DFT results

Within r2SCAN+rVV10, a-Sn0.55Ga0.35Zn0.1O1.725 (remark: a learned potential made the glass) is found to have a density of 6.182 g/cm³, a Young's modulus of 132.836 GPa, a mean coordination of the cations of 5.317, a mean bond length of 2.009 Å and a formation energy of -1.816 eV/atom.

Within r2SCAN+rVV10, a-Hf0.7Ta0.12Zr0.1La0.08O2.02 (remark: a learned potential made the glass) is found to have a mean Born charge (Hf) of 5.02 e, a mean Born charge (La) of 4.38 e, a mean Born charge (O) of -2.51 e, a mean Born charge (Ta) of 5.78 e and a mean Born charge (Zr) of 5.07 e.